DFT results

When Mn_Re in B4ReTh (space group Cmmm) (1 in 4) is calculated with r2SCAN (remark: doubtful: a missing or small moment may come from starting with too little spin, or none), the near-Fermi-level density of states (DOS, window half-width ≈ 0.4 eV) is 0.254 states/eV per atom.